one N atom on free-standing graphene with a divacancy whose 4 rim atoms each carry one H was studied in r2SCAN+rVV10 (remark: not checked against measurements), where its further energy gain over its best ordinary site (at a site where it displaces an atom of the sheet, at coarser settings) equals 2.43 eV.